Calculated properties

When HfZrTi2Ge2Si6 (No. 5) is calculated with r2SCAN, the N(E) within ~0.4 eV of E_F is 0.334 states/eV per atom and the mixing energy relative to HfTiGeSi3 and ZrTiGeSi3 in the C2 structure is 0.140 meV per atom. We ran PBE on Mn on the Ni site (site 5 of 5) in Pt3Ni5Si8 (platinum nickel silicide) (No. 6) (1 in 10) and found that its N(E) within ~0.4 eV of E_F is 0.312 states/eV per atom. When Si on the As site in InGaAsSb (No. 156) (1 in 9) is calculated with PBE, the N(E) within ~0.4 eV of E_F is 0.111 states/eV per atom. When the neutral In vacancy in Hf2InC MAX phase (No. 194) (32-atom cell) is calculated with r2SCAN, the N(E) within ~0.4 eV of E_F is 0.350 states/eV per atom.